According to r2SCAN with the gap of HSE06, with independent particles, Sc2V3O8 in C2/m has a film extinction coefficient at 365 nm of 0.26 and a thin-film refractive index (n) at λ = 365 nm of 1.92.

According to hybrid DFT (HSE06), CrScOSe₂ in Pnma has a theoretical smallest direct gap of 1.85 eV and a theoretical band gap including spin-orbit coupling of 1.37 eV.

According to DFT (r2SCAN), CsCl-type ZnDy has a volume per atom of 22.2 Å3/atom.

At the r2SCAN+rVV10 level, RbBiZnTe3 in Cmcm shows a volumetric mass density of 5.96 g cm⁻³, an energy above the convex hull of competing phases of 6 meV per atom and an atomization energy per atom of 2.75 eV atom⁻¹.

According to RPBE against the same mixture relaxed again, AlNi₄ in I4/m (compare: mixture) has a RPBE energy relative to the mixture of competing phases of 32 meV per atom.

According to Meep, on r2SCAN with the gap of HSE06, Tl3GeTe3 in P-1 has a metalens zone efficiency at 365 nm of 12.1 %.

According to DFT (r2SCAN), NdScSb in I4/mmm has a G of 37 GPa and an elastic modulus (E) of 93 GPa.

According to DFT (r2SCAN), a (101̄0)-oriented surface of Zr₂N in P3̄1m has a γ_surf of 1.98 J/m².

According to DFT (r2SCAN), ordered Mg₀.₂₅Cd₀.₇₅S in I4̄2m has a volumetric mass density of 4.12 g cm⁻³, an energy above the convex hull of competing phases of 10 meV per atom and an atomization energy per atom of 3.11 eV atom⁻¹.

At the G0W0@r2SCAN level, Nb₂Ba₃S₇ in I4/mmm shows a G0W0 band narrowing at the Fermi level (r2SCAN starting point) of 1 %, a r2SCAN+G0W0 occupied QP bandwidth of 6.59 eV and a Fermi-level renormalisation factor Z from single-shot GW on r²SCAN of 0.64.

At the r2SCAN, from the Fermi surface level, MoTa₂Ti in Immm shows a mean plasma energy ħω_p of 5.66 eV.

According to hybrid DFT (HSE06), BaLaInO4 in Pca21 has a theoretical band-gap energy of 4.20 eV.